Computed values

formula  symmetry  functional  volume [Å³ per atom]
NaAc3Co2O9  P321, #150  r2SCAN+U  12.2